DFT-r2SCAN predicts that Ba2SiO4 (P2_1/m, #11) has a phonon cut-off frequency ν_max of 955 cm⁻¹, a maximum ωLO(Γ) of 955 cm⁻¹, an average phonon wavenumber of 352 cm⁻¹, a Debye temperature from the mean lattice vibrational frequency of 675 K, a width of the widest forbidden frequency range between phonon bands of 261 cm⁻¹ and a phonon zero-point energy EZP of 65.5 meV/atom.
r²SCAN+U gives BaMn2FeSi2O9 (C2, #5) a phonon cut-off frequency ν_max of 1083 cm⁻¹, a maximum ωLO(Γ) of 1081 cm⁻¹, an average phonon wavenumber of 411 cm⁻¹, a Debye temperature from the mean lattice vibrational frequency of 788 K, a width of the widest forbidden frequency range between phonon bands of 163 cm⁻¹ and a phonon zero-point energy EZP of 76.4 meV/atom.
r²SCAN+U predicts that MnSi(BO3)2 (R-3, #148) has a phonon cut-off frequency ν_max of 1427 cm⁻¹, a maximum ωLO(Γ) of 1427 cm⁻¹, an average phonon wavenumber of 594 cm⁻¹, a Debye temperature from the mean lattice vibrational frequency of 1139 K, a width of the widest forbidden frequency range between phonon bands of 244 cm⁻¹ and a phonon zero-point energy EZP of 110.4 meV/atom.
DFT-r2SCAN predicts that InAl2SnS6 (indium aluminum tin sulfide) (C2/c, #15) (remark: has imaginary modes; may be too low, without LO-TO splitting) has a phonon cut-off frequency ν_max of 465 cm⁻¹.
DFT-r2SCAN predicts that Ba5Nb4O15 (barium niobium oxide) (P-3m1, #164) has a phonon cut-off frequency ν_max of 855 cm⁻¹, a maximum ωLO(Γ) of 855 cm⁻¹, an average phonon wavenumber of 309 cm⁻¹, a Debye temperature from the mean lattice vibrational frequency of 593 K, a width of the widest forbidden frequency range between phonon bands of 39 cm⁻¹ and a phonon zero-point energy EZP of 57.5 meV/atom.
DFT-r2SCAN predicts that Cr3C (chromium carbide) (Pnma, #62) has a phonon cut-off frequency ν_max of 676 cm⁻¹, an average phonon wavenumber of 324 cm⁻¹, a Debye temperature from the mean lattice vibrational frequency of 622 K, a width of the widest forbidden frequency range between phonon bands of 119 cm⁻¹, a phonon zero-point energy EZP of 60.3 meV/atom and a cV(298 K) of 0.478 kJ/(kg K).
r²SCAN+rVV10 gives AsTe (P-1, #2) (remark: may be too low, without LO-TO splitting) a phonon cut-off frequency ν_max of 242 cm⁻¹.
r²SCAN+U predicts that La2MnO6 (lanthanum manganese oxide) (C2/c, #15) has a phonon cut-off frequency ν_max of 945 cm⁻¹, a maximum ωLO(Γ) of 934 cm⁻¹, an average phonon wavenumber of 337 cm⁻¹, a Debye temperature from the mean lattice vibrational frequency of 646 K, a width of the widest forbidden frequency range between phonon bands of 313 cm⁻¹ and a phonon zero-point energy EZP of 62.6 meV/atom.
r²SCAN+rVV10 predicts that MnN4H8Cl2 (C2/m, #12) has a phonon cut-off frequency ν_max of 3475 cm⁻¹, a maximum ωLO(Γ) of 3475 cm⁻¹, an average phonon wavenumber of 1152 cm⁻¹, a Debye temperature from the mean lattice vibrational frequency of 2209 K, a width of the widest forbidden frequency range between phonon bands of 1691 cm⁻¹ and a phonon zero-point energy EZP of 214.2 meV/atom.
DFT-r2SCAN predicts that Na5UO6 (sodium uranium oxide) (C2/m, #12) (remark: may be too low, without LO-TO splitting) has a phonon cut-off frequency ν_max of 655 cm⁻¹.
DFT-r2SCAN gives BaGa4Sb2O12 (I4/m, #87) a phonon cut-off frequency ν_max of 791 cm⁻¹, an average phonon wavenumber of 381 cm⁻¹, a Debye temperature from the mean lattice vibrational frequency of 731 K, a width of the widest forbidden frequency range between phonon bands of 12 cm⁻¹, a phonon zero-point energy EZP of 70.8 meV/atom and a cV(298 K) of 0.412 kJ/(kg K).
DFT-r2SCAN predicts that BaGaF5 (barium gallium fluoride) (P2_12_12_1, #19) has a phonon cut-off frequency ν_max of 595 cm⁻¹, a maximum ωLO(Γ) of 595 cm⁻¹, an average phonon wavenumber of 261 cm⁻¹, a Debye temperature from the mean lattice vibrational frequency of 500 K, a width of the widest forbidden frequency range between phonon bands of 29 cm⁻¹ and a phonon zero-point energy EZP of 48.5 meV/atom.